When a surface O atom (bonded to H and Hf, and to Hf of the adsorbate; 0.1 Å above the adsorbate-free surface's top heavy atom) beside the adsorbed product of the step O-HfCl3* + H2O → O-HfCl2(OH)* + HCl (earlier: HfCl4 binds at O-H and loses Cl as HCl) on hydroxylated monoclinic HfO2(-111), with 2.3 terminal OH and 2.3 bridging OH per nm² (coverage 0.76 per nm²) is calculated with r²SCAN+rVV10 (remark: the product may have lower forms), the bond length O-H is 0.96 Å, the bond length O-Hf is 2.15 Å and the bond length O-Hf (to the adsorbate) is 2.06 Å.
When a surface O atom (bonded to H and Si, and to Zr of the adsorbate; level with the adsorbate-free surface's top heavy atom) beside the adsorbed product of the step O-Zr(NMe2)3* + NH3 → O-Zr(NH2)(NMe2)2* + HNMe2 (earlier: Zr(NMe2)4 binds at O-H and loses NMe2 as HNMe2) on α-cristobalite SiO2(101) with 4.9 single silanols per nm² (coverage 0.61 per nm²) is calculated with r²SCAN+rVV10 (remark: the product may have lower forms), the bond length O-H is 0.97 Å, the bond length O-Si is 1.65 Å and the bond length O-Zr (to the adsorbate) is 2.56 Å.
When a surface O atom (bonded to H and 3 Al; donating an H bond to O; 0.1 Å below the adsorbate-free surface's top heavy atom) beside reacted acetylacetone (enol) (split into C5H7O2 (on Al) and H (on O)) on bare α-Al2O3(0001) (coverage 0.73 per nm²) is calculated with r²SCAN+rVV10 (remark: other products may be lower), the bond length O-H is 0.98 Å, the shortest bond length O-Al is 1.83 Å, the longest bond length O-Al is 2.01 Å and the hydrogen-bond length from H to its acceptor (donated to O) is 2.04 Å.